Calculated properties

PBEsol, from the optical spectrum gives Y2Te (I4/mmm) (wavelength: 633, thickness: 10) an ω_p,intra of 3.30 eV.